tin monophosphide (SnP) [I4mm] ((110) single crystal, transport along [1-11], fully diffuse surface scattering (p = 0)) was studied in r²SCAN + a Boltzmann size-effect model (remark: not checked against measurements; its bulk resistivity comes from a calculation that missed its lab check), where its 295 K resistivity of a square nanowire, 5 nm × 5 nm cross-section equals 142 μΩ-cm, its 295 K resistivity of a square nanowire, 10 nm × 10 nm cross-section equals 85.4 μΩ-cm and its 295 K resistivity of a square nanowire, 20 nm × 20 nm cross-section equals 57.2 μΩ-cm.

Within RPBE + a Boltzmann size-effect model, L10 TiGa (orientation-averaged, single crystal, diffuse surface scattering (p = 0)) (remark: not checked against measurements; its bulk resistivity comes from a calculation that missed its lab check) is found to have a 295 K resistivity of a square nanowire, 5 nm × 5 nm cross-section of 40.5 μΩ-cm, a 295 K resistivity of a square nanowire, 10 nm × 10 nm cross-section of 29.5 μΩ-cm, a 295 K resistivity of a square nanowire, 20 nm × 20 nm cross-section of 24.0 μΩ-cm and a 295 K resistivity of a square nanowire, 50 nm × 50 nm cross-section of 20.9 μΩ-cm.